DFT results

ZnPbF6 (No. 148) / LDA / direction-averaged optical dielectric constant 2.905 / n_avg (long-wavelength limit, mean over directions) 1.704
MgCd2O3 (No. 9) / r2SCAN (remark: doubtful) / direction-averaged optical dielectric constant 4.457 / n_avg (long-wavelength limit, mean over directions) 2.111
ilmenite-type ZnSiO3 (No. 148) / r2SCAN+D3(BJ)-ATM / direction-averaged optical dielectric constant 3.539 / n_avg (long-wavelength limit, mean over directions) 1.881 / ne − no 0.025 [experimental value: ZnSiO3 (amorphous): refractive index = 1.65 (at 589 nm)]
MgCaO2 (No. 166), ε_biax = -2.4% in the (0001) plane, all other strains zero / EV93 / direction-averaged optical dielectric constant 3.480 / n_avg (long-wavelength limit, mean over directions) 1.865 / ne − no 0.011
K2TiCl2I4 (C2/m) / PBEsol (remark: doubtful) / direction-averaged optical dielectric constant 5.582 / n_avg (long-wavelength limit, mean over directions) 2.363
Cd3SbClI2 (No. 6) / EV93 (remark: doubtful) / direction-averaged optical dielectric constant 5.248 / n_avg (long-wavelength limit, mean over directions) 2.291
LiGaI4 (I-4) / r2SCAN+D3(BJ) / direction-averaged optical dielectric constant 3.472 / n_avg (long-wavelength limit, mean over directions) 1.863 / ne − no 0.042
KLiSnS2 (C2/m) / PBEsol / direction-averaged optical dielectric constant 5.018 / n_avg (long-wavelength limit, mean over directions) 2.240
Zn4O3S (No. 121), at 12 GPa / BLYP (remark: doubtful) / direction-averaged optical dielectric constant 5.144 / n_avg (long-wavelength limit, mean over directions) 2.268
CsTiO6Br (P312), on the lattice of CsTiO6I / PBEsol (remark: doubtful) / direction-averaged optical dielectric constant 4.297 / n_avg (long-wavelength limit, mean over directions) 2.073
InGaSTe (Pm), +2% biaxial strain in the (001) plane / PBEsol (remark: doubtful) / direction-averaged optical dielectric constant 13.40 / n_avg (long-wavelength limit, mean over directions) 3.661
K2NaH2F (Cmcm) / r2SCAN+D4 / direction-averaged optical dielectric constant 2.431 / n_avg (long-wavelength limit, mean over directions) 1.559
LiIrSe2 (No. 164) / PBEsol (remark: doubtful) / direction-averaged optical dielectric constant 16.68 / n_avg (long-wavelength limit, mean over directions) 4.083
NaMgBN2 (No. 119) / BLYP / direction-averaged optical dielectric constant 2.998 / n_avg (long-wavelength limit, mean over directions) 1.731 / ne − no 0.226
Cd2Pb2SnS5 (R3m) / r2SCAN (remark: doubtful) / direction-averaged optical dielectric constant 12.33 / n_avg (long-wavelength limit, mean over directions) 3.511
Rb2NaTlI4 (No. 10) / AK13 / direction-averaged optical dielectric constant 2.759 / n_avg (long-wavelength limit, mean over directions) 1.661